Calculated properties

According to HSE, Zr on La's site next to interstitial O in hexagonal La2O3 (space group P-3m1) (charge +2, spin 1/2, about C1 symmetry, nucleus: La with 7 O at 2.34 to 2.74 Å, 4.76 Å from the atom with the most spin) has a ∫(ρ↑ − ρ↓) dV over the atom's Voronoi cell of 0.002 electrons and a net p-electron spin within the atom's projector augmented-wave sphere of 0.001 electrons.

At the transition-state theory on r2SCAN+rVV10 level, a lone Mg adatom on stepped Zn(0001) at the B step (triangular microfacet) (remark: this method missed its lab check on barriers; the prefactor is assumed, and may be tenfold off; only a scale, as the barrier is under 3 kT) shows a push-out rate per path for descending the step at 25 °C of 4.9e+11 s⁻¹, a push-out rate per path for descending the step at 100 °C of 6.2e+11 s⁻¹, a push-out rate per path for descending the step at 250 °C of 8.2e+11 s⁻¹ and a push-out rate per path for descending the step at 400 °C of 9.5e+11 s⁻¹.

At the r²SCAN level, Ag diffusion via vacancies in hexagonal titanium silicon carbide (space group P6_3/mmc, hexagonal) (replacing silicon, with a silicon-site vacancy as its partner) shows a Bader charge on Ag at the saddle point of -1.08 e, a local magnetic moment on Ag in the transition state of 0 Bohr magnetons, a relaxation volume at the saddle point of 8.8 Å3, a shortest Ag–Si separation in the transition-state geometry of 2.45 Å and a shortest Ag–Ti separation in the transition-state geometry of 2.63 Å.

At the ωB97M-V/C-PCM//B3LYP-D4 with no outer waters level, the aqueous reduction [WO2F2(H2O)2] + H⁺ + e⁻ → [WOF2(OH)(H2O)2] (remark: the same calculation in ωB97M-V/SMD missed its lab check) shows a standard reduction potential on the SHE scale of -0.46 V.

At the r²SCAN level, an added hydrogen atom in amorphous Ta4N (most stable site in one supercell, with Ta atoms at 1.92, 1.99 and 2.00 Å) (remark: a learned potential made the glass) shows a lowest of the three normal-mode frequencies of hydrogen in a rigid host of 864 cm⁻¹, a ν2 of H (fixed host, ν1 ≤ ν2 ≤ ν3) of 1180 cm⁻¹ and a highest of the three H vibrational frequencies with host atoms fixed of 1286 cm⁻¹.

According to PBEsol on HSE06 geometries, N on O's site next to S on O's site in monoclinic HfO2 (space group P21/c) (charge 0, spin 1/2, on the O site with 4 Hf at a mean 2.20 Å and the O site with 3 Hf at a mean 2.08 Å, about C1 symmetry, nucleus: Hf with 5 O at 2.06 to 2.25 Å, 1 N at 2.18 Å and 1 S at 2.59 Å, 2.18 Å from the atom with the most spin) (remark: this charge is never the stable one) has a ∫(ρ↑ − ρ↓) dV over the atom's Voronoi cell of 0.005 electrons.

At the RPBE//r2SCAN+rVV10 level, the reaction O-Mn(C5H5)* + N2H4 → O-Mn(NHNH2)* + CpH (co-reactant's ligand exchange; following O-H* + MnCp2 → O-Mn(C5H5)* + CpH; the grafted Mn is bonded to one O and one OH of the surface) on α-cristobalite SiO2(101) with 4.9 single silanols per nm² (1.63 nm² cell) (remark: r2SCAN+rVV10 missed its lab check on barriers; other bonds change too; the reference surface isn't in its lowest form) shows an Eb,rev referenced to the adsorbed products of 0.46 eV and an overall kinetic barrier for reaction and desorption (largest cumulative climb between any state and a later one) of 0.83 eV.

According to r²SCAN, Cr segregant at the Ti-terminated Mo(110)/TiN(111) coincidence interface (one solute per 0.98 nm² of interface, lattice-matched at 14:13 surface cells with a 0.8° twist, mismatch strain of 0.2% and -2.7% taken up by TiN) (remark: not checked against measurements; an idealized interface, with no sites tried inside the TiN) has a ΔE_seg^s, bulk Mo substitutional site → TiN fracture surface (negative if segregation is favored) of 0.00 eV.

According to HSE06 on r2SCAN geometries, an O atom (bonded to 1 In and 3 Zn; 3.78 Å from the defect) at an O vacancy holding one H (charge +1; as H on metal; the missing O was bonded to 2 In and 2 Zn; nearest metals Zn at 1.7 Å, In at 2.0 Å, In at 2.6 Å, Zn at 2.8 Å and Zn at 3.0 Å) in amorphous phase of In-Ga-Zn-O with 5:1:6 cation stoichiometry (remark: such values missed their lab check; a learned potential made the glass) has a nuclear quadrupole coupling constant C_Q of ¹⁷O of -1.50 MHz.

At the transition-state theory on r2SCAN+rVV10 level, the reaction CH3* + H* → CH4(g) (recombinative desorption) at two bonded surface atoms (Ga-CH3 and As-H) on otherwise clean GaAs(110), strained by +3.0% in its plane (1.44 nm² cell) (remark: this method missed its lab check on barriers; a higher saddle may lie on the way) shows a log10[k(400 °C)/s⁻¹] of 1.5, a log10[k(550 °C)/s⁻¹] of 3.6 and a log10[k(700 °C)/s⁻¹] of 5.1.

At the r2SCAN on r2SCAN+rVV10 geometries level, a Zr atom (in Cl2Zr; bonded to 2 Cl, and to 3 O of the surface) of the adsorbed product of the step O-H* + O-ZrCl3* → (O)2ZrCl2* + HCl (earlier: ZrCl4 binds at O-H and loses Cl as HCl) on am-InGaZnO4 with a surface OH concentration of 6.9 per nm² (at a coverage of 0.86/nm²) (remark: one small patch, and a learned potential made the glass; the surface is metastable, as it has a lower form; the product may have lower forms) shows a ground-state q_Bader(Zr) of 2.47 e, a Bader atomic charge q(Zr) in the core-hole final state, hole charge counted of 2.48 e and an adsorbate Bader electron gain in the core-hole state (overstates charge transfer) of 0.64.

According to r²SCAN, ordered Sn-for-Al substitution (1 per 8 Al sites) in aluminum nitride (space group P6_3mc, hexagonal) (wurtzite-type Al7SnN8, charge-neutral Cm cell, uniaxial tensile stress along [0001]) (remark: the cell distorts with no load, and only one orientation of that was followed) has a volume change at 11.9% tensile strain of 8.6 % and a volume change at 12.5% tensile strain of 9.2 %.

According to r²SCAN, a Zn atom (bonded to 4 O; 1.64 Å from the defect) at an O vacancy (charge +2; the missing O was bonded to 1 In and 3 Zn; nearest metals Zn at 1.6 Å, Zn at 2.2 Å, Zn at 2.2 Å, In at 3.2 Å and In at 3.3 Å) in amorphous indium zinc oxide with an atomic In:Zn ratio of 1:2 (remark: not checked against measurements; a learned potential made the glass; includes a lasting rearrangement of the glass; without the cell's charged background, about 0.2 eV higher per unit of positive charge; with the core hole its sign may differ) has a Zn 1s BE shift (initial state only) vs. mean Zn BE of the defect-free film of 0.28 eV and an initial-state Zn 1s core-level shift (CLS) from the same atom's binding energy in the pristine structure of 0.14 eV.

At the DFT-LDA level, Pca2₁ HfO2 with Ca on 3.12% and Mo on 3.12% of the cation sites (zero stress, one Hf30CaMoO64 SQS supercell, coherent switching path through the t-phase) (remark: the same calculation in r2SCAN+rVV10 missed its lab check; real films switch at far lower fields) shows an intrinsic coercive field for forward switching, from the steepest slope of the energy path of 15.5 MV/cm and an intrinsic coercive field from the maximum slope of the switching path, backward of 14.2 MV/cm.

According to r2SCAN+rVV10, a surface Ta atom (bonded to 10 Ta, and to W and 2 Cl of the adsorbate; level with the adsorbate-free surface's top heavy atom) beside the adsorbed product of the step WCl4* → WCl3* + Cl* (earlier: WCl5 dissociates at its bond to Cl) on bare Ta(110) surface (at a coverage of 0.81/nm²) (remark: the product may have lower forms) has a length of the shortest tantalum–tantalum bond of 2.76 Å, an upper end of the Ta–Ta bond-length range of 3.48 Å, a Ta–W(ads) bond length of 2.57 Å, a shortest Ta(surface)–Cl(adsorbate) bond length of 2.72 Å and a longest Ta–Cl bond length to the adsorbate of 2.83 Å.

According to r²SCAN, N grain-boundary diffusion in the (11-24)[1-100] symmetric tilt GB of HCP Ru (remark: this method missed its lab check) has an Em of interstitial N along [1-100] of 1.63 eV and an Em of interstitial N along [22-4-3] of 1.33 eV.

At the HSE06 on r2SCAN geometries level, zinc-doped 4H-SiC (P6_3mc) containing 3.0×10²¹ cm⁻³ of substitutional Zn_Si (6.25% of that sublattice) (periodic supercell, dopant charge state q = 0, h site next to 4 C, undoped r2SCAN cell parameters, site point group 3m, SOC not included) (remark: not checked against measurements; another form is close in energy, and other methods may prefer it; its carriers are neither clearly free nor bound; the valence band edge is ill-defined) shows a calculated VBM-referenced mean energy of the in-gap impurity band (IB) for majority spin of 0.63 eV, a calculated E_bottom(in-gap impurity band, majority spin) − EV of -0.03 eV, a calculated height of the majority-spin in-gap dopant band top above the VB edge of 1.07 eV, a filling fraction of the dopant-induced majority-spin band in the gap of 22 %, a Zn contribution to the majority-spin impurity band in the band gap of 18 % and a combined contribution of the sites adjacent to the Zn dopant to the spin-majority defect band in the gap of 59 %.

At the B3LYP-D4/C-PCM level, TS2 for the aqueous acid hydrolysis of the Si-N bond in the SiF3-NHSiH3 silicon nitride cluster by H3O⁺ (no further explicit waters, etchant at 1 mol/L, associative path; at this point: Si-N breaks and H transfer) shows a Si–N(leaving group) distance of 2.833 Å and a magnitude of the imaginary wavenumber of 279 cm⁻¹.

At the GGA-PBEsol level, the band of the Hf-Cl stretch of Cl bonded to Hf (mixed with the motion of the slab's own bonds; 2 modes per cell) at the reacting site after the step HfCl4 → HfCl3* + Cl* on bare α-Al2O3(0001) (1.4 nm² cell) (remark: such values missed their lab check in r2SCAN+rVV10; other bonds also changed, which the equation doesn't show; the product may have lower forms; less sure, as it couples to atoms that were held) shows an ω_harm (intensity-weighted mean) of 381 cm⁻¹.

At the DFT-LDA level, polar orthorhombic (Pca21) HfO2 with Sn on 6.25% of the cation sites ((111) film at -2% biaxial strain, one quasi-random Hf30Sn2O64 cell, lowest unconstrained path found for polarization reversal in 32 formula units) (remark: not checked against measurements) shows an energy barrier for polarization reversal of 28.3 meV per formula unit.

At the scalar-relativistic PBE0 level, an isolated pair of neutral Hf and Hg atoms (lowest electronic state found, head-on collision, by centre-of-mass energy) (remark: not checked against measurements) shows a r_min(E = 1000 eV) of 0.772 Å and a r_min(E = 3000 eV) of 0.585 Å.

According to r²SCAN, Bi at the Mo Σ3 (112) symmetric tilt GB with [1-10] tilt axis (bcc) (replacing the most tightly squeezed molybdenum atom, one solute atom for every 0.73 nm²) (remark: this method missed its lab check) has a ΔE_seg (bulk Mo substitutional reference, negative = exothermic segregation) of -0.09 eV.

According to ωB97M-V/C-PCM//B3LYP-D4, NH3-facilitated water attack on cluster-modeled SiO2 (Si(OSiH3)3-OSiH3) with Si-O bond rupture in an aqueous medium (3 additional explicit H₂O, etchant at 1 mol L⁻¹, associative reaction path) (remark: this method missed its lab check; the change with temperature is unreliable) has a log10 of the per-bond transition state theory rate in s⁻¹ at 80 °C in 1 M etchant of -0.4.

At the HSE06 on r2SCAN geometries level, an In atom (bonded to 5 O; to 6 O without the defect; 1.39 Å from the defect) at an O vacancy (charge +2; the missing O was bonded to 2 In and 1 Ga; nearest metals In at 1.4 Å, In at 2.5 Å, Zn at 2.9 Å, Ga at 3.0 Å and Zn at 3.3 Å) in amorphous phase of In-Ga-Zn-O with 5:1:3 cation stoichiometry (remark: such values missed their lab check, which had only other elements; a learned potential made the glass; includes a lasting rearrangement of the glass) shows a C_Q (e²qQ/h) of ¹¹⁵In of 251 MHz.

At the rev-vdW-DF2//r2SCAN+rVV10 level, the etch step (*Ge)SiCl3 + *Si-Cl → *Ge-*Si + SiCl4(g), where the two that stay were already bonded before the step (SiCl4 leaving, with a neighbour's Cl; once the site has reacted with 2 Cl2; Ge in place of two of the site's Si neighbours) on Si(100)-(2×1), with one Cl on each dimer atom (1.18 nm² cell) (remark: not checked against measurements; includes the strain of a crowded layer; the atom is taken from another neighbour than the equation's) shows a ΔE of reaction to fully separated products, at the best site located of -1.57 eV.

According to r²SCAN, an O atom (bonded to 2 In and 1 Ga; 3.19 Å from the defect) at an O vacancy (charge +2; the missing O was bonded to 3 In; nearest metals In at 2.2 Å, In at 2.3 Å, In at 2.4 Å, Ga at 3.6 Å and Ga at 3.8 Å) in amorphous indium gallium oxide with an atomic In:Ga ratio of 3:1 (remark: such values missed their lab check; a learned potential made the glass; includes a lasting rearrangement of the glass) has a nuclear quadrupole coupling constant C_Q of ¹⁷O of 4.78 MHz and an electric field gradient asymmetry parameter of 0.29.

According to harmonic transition-state theory on rev-vdW-DF2, the reaction CH3CH(CH3)OH* → CH3CH(CH3)O* + H* on Ir(111) precovered with 2.5 Me-amd per nm² (1.61 nm² cell, Me-amd: N,N'-dimethylacetamidinate) (remark: this method missed its lab check on clean surfaces' barriers; any barrier to entering the layer is left out; may be too fast, as any rise to the separated fragments isn't counted) has a log10 γ (reaction probability per gas-phase collision with the surface, no blocking by the layer, 300 °C) of -2.8.

At the rev-vdW-DF2 level, AlClI adsorbed on Al-terminated D023-ZrAl3(110) shows a smallest bond length between Al of the adsorbate and Zr of the surface of 2.70 Å, a shortest bond from adsorbate Al to surface Al of 2.91 Å, a smallest bond length between Cl of the adsorbate and Al of the surface of 2.63 Å, a smallest bond length between I of the adsorbate and Al of the surface of 3.02 Å, an Al–Cl bond distance in the adsorbate of 2.24 Å and an Al–I bond distance in the adsorbate of 2.63 Å.

At the CCSD(T)//ωB97X-D3(BJ) level, gaseous GaMe2(iBu) (name: isobutyldimethylgallium) shows a first vertical ionization energy of 9.09 eV.

According to transition-state theory on r2SCAN+rVV10, a single Nb adatom at an A step (with a square microfacet) of Os(0001) (remark: this method missed its lab check on barriers) has a k_hop,down per path (T = 25 °C) of 1e-05 s⁻¹, a k_hop,down per path (T = 100 °C) of 0.032 s⁻¹, a k_hop,down per path (T = 250 °C) of 330 s⁻¹ and a k_hop,down per path (T = 400 °C) of 54000 s⁻¹.

According to r2SCAN molecular dynamics, the recoil ejection of In from the surface of bare bixbyite In2O3(111) (In atom 0.87 Å below the topmost atom, with 5 In-O bonds to the surface, recoil along the outward surface normal, 1.78 nm² cell, 0 K) (remark: not checked against measurements; it probably comes clear as an ion, and the cost of making it neutral is counted) has an outward kinetic energy of escaped indium (estimated, 15.89 eV recoil) of 0.69 eV.

At the rev-vdW-DF2 level, the band of the symmetric Mo-C stretch of C bonded to Mo and O (one mode per cell) at the reacting site after the step Mo(CO)6 → Mo(CO)5* + CO* on pristine W(110) (supercell cross-section 1.1 nm²) (remark: such values missed their lab check in r2SCAN+rVV10; the product may have lower forms) shows a harmonic wavenumber of 403 cm⁻¹.